Q: What does SevenNet-l3i5 (machine-learned potential) give for rhombohedral FePd (R-3m)?
A: The mean atomic volume is 14.1 Å³ per atom.

Q: What does PBEsol give for MgHg2S3 (Cc) (+2.4% uniaxial strain along [010])?
A: The mean atomic volume is 24.6 Å³ per atom.